Calculated properties

Within DFT (r2SCAN), CeIr2Si2 [I4/mmm, tetragonal] is found to have a total magnetic moment per atom of 0.00 μB/atom.
Na2LiPdF6 [P21/c, monoclinic] was studied in DFT (r2SCAN), where its total magnetic moment per atom equals 0.10 μB/atom.